Computed values

PBE+U run on Pt3Y2EuGe3 (space group Imm2) finished: unit-cell parameter a = 4.424 Å, lattice parameter b = 21.56 Å, c lattice constant = 7.650 Å
PBEsol run on Ga2AlPAs2 (space group Imm2) finished: enthalpy of formation = -0.39 eV atom⁻¹
PBE run on Al4AuPd (space group R-3m) finished: cell volume per atom = 18.0 Å³ per atom
SevenNet-0 (machine-learned potential) run on Sn2HfSr3O9 (space group P4/mmm) finished: bulk elastic modulus = 147 GPa